Al8Zr3Y in P3m1, spin-orbit: if heavy / isotropic Eliashberg theory in r²SCAN / isotropic Eliashberg Tc (r2SCAN, SOC-corrected where applicable) 0.0 K
Ir4HfMg3 in Im-3m, spin-orbit: if heavy / Eliashberg theory (on r²SCAN's linear response, with PBEsol's spin-orbit correction) / isotropic Eliashberg Tc (r2SCAN, SOC-corrected where applicable) 0.0 K / anisotropic Eliashberg Tc (r2SCAN, with any spin-orbit correction) 0.0 K / total EPC strength 0.14 / ω_log 13.6 meV / Sommerfeld coefficient γ (r2SCAN, SOC-corrected where applicable) 6.47 mJ/(mol K²) / λep⟨(ħω)²⟩ in r²SCAN, including any correction for spin–orbit coupling 45 meV²
BaNa3Ge3 in P63/m / isotropic Eliashberg theory in r²SCAN / isotropic Eliashberg Tc (r2SCAN, SOC-corrected where applicable) 1.3 K
In5Zn3Ba2 in Ibam / isotropic Eliashberg theory in r²SCAN / isotropic Eliashberg Tc (r2SCAN, SOC-corrected where applicable) 0.6 K
GaAg4 in I4/m / isotropic Eliashberg theory in r²SCAN / isotropic Eliashberg Tc (r2SCAN, SOC-corrected where applicable) 0.2 K
Pd3Sr2As3 in Immm / isotropic Eliashberg theory in r²SCAN / isotropic Eliashberg Tc (r2SCAN, SOC-corrected where applicable) 0.4 K
ZnSc2S in Cmcm / isotropic Eliashberg theory in r²SCAN / isotropic Eliashberg Tc (r2SCAN, SOC-corrected where applicable) 0.8 K
Ag5Sc in C2/m, spin-orbit: if heavy / isotropic Eliashberg theory in r²SCAN / isotropic Eliashberg Tc (r2SCAN, SOC-corrected where applicable) 0.0 K
Zr3YN4 in Pm-3m / isotropic Eliashberg theory in r²SCAN / isotropic Eliashberg Tc (r2SCAN, SOC-corrected where applicable) 8.6 K
Zr2Ni6Cu in C2/m / isotropic Eliashberg theory in r²SCAN / isotropic Eliashberg Tc (r2SCAN, SOC-corrected where applicable) 0.0 K
Sc3LiS4 in C2/m, spin-orbit: if heavy / isotropic Eliashberg theory in r²SCAN / isotropic Eliashberg Tc (r2SCAN, SOC-corrected where applicable) 0.2 K
PdWTi2 in Fm-3m, spin-orbit: if heavy / Eliashberg theory (on r²SCAN's linear response, with PBEsol's spin-orbit correction) / isotropic Eliashberg Tc (r2SCAN, SOC-corrected where applicable) 0.0 K / anisotropic Eliashberg Tc (r2SCAN, with any spin-orbit correction) 0.0 K / total EPC strength 0.14 / ω_log 21.0 meV / Sommerfeld coefficient γ (r2SCAN, SOC-corrected where applicable) 4.21 mJ/(mol K²) / λep⟨(ħω)²⟩ in r²SCAN, including any correction for spin–orbit coupling 79 meV²
AlPtBa2 in Amm2, spin-orbit: if heavy / Eliashberg theory (on r²SCAN's linear response, with PBEsol's spin-orbit correction) / isotropic Eliashberg Tc (r2SCAN, SOC-corrected where applicable) 1.8 K / anisotropic Eliashberg Tc (r2SCAN, with any spin-orbit correction) 1.9 K / EPC constant λ (r2SCAN, SOC-corrected where applicable) 0.70 / logarithmic moment ω_log of the Eliashberg spectral function at the r2SCAN level, after any spin-orbit correction 6.5 meV / Sommerfeld coefficient γ (r2SCAN, SOC-corrected where applicable) 13.37 mJ/(mol K²) / intrinsic London penetration depth from r²SCAN, with any correction for spin-orbit coupling 84 nm
Al4Au3La2Ge in P4mm, spin-orbit: if heavy / Eliashberg theory (on r²SCAN's linear response, with PBEsol's spin-orbit correction) / isotropic Eliashberg Tc (r2SCAN, SOC-corrected where applicable) 0.7 K / anisotropic Eliashberg Tc (r2SCAN, with any spin-orbit correction) 0.9 K / total EPC strength 0.477 / ω_log 13.3 meV / Sommerfeld coefficient γ (r2SCAN, SOC-corrected where applicable) 14.08 mJ/(mol K²) / intrinsic London penetration depth from r²SCAN, with any correction for spin-orbit coupling 64 nm
Ga2Pd2Mg7 in C2/m / isotropic Eliashberg theory in r²SCAN / isotropic Eliashberg Tc (r2SCAN, SOC-corrected where applicable) 0.0 K
VTi2C3 in Immm / isotropic Eliashberg theory in r²SCAN / isotropic Eliashberg Tc (r2SCAN, SOC-corrected where applicable) 3.9 K